DFT results

According to HSE06 with spin-orbit coupling, Hg₂PbS₂Se (space group C2) has a spin splitting at the top of the valence band with the HSE06 hybrid functional of 36 meV and a valley splitting at the valence band maximum (HSE06) of 0.000 meV.